DFT results

Task: estimate the DFT-r2SCAN result for monoclinic NiRhIr (No. 12).
Answer: log moment slope with log volume 9.65 and hydrostatic bulk modulus 262 GPa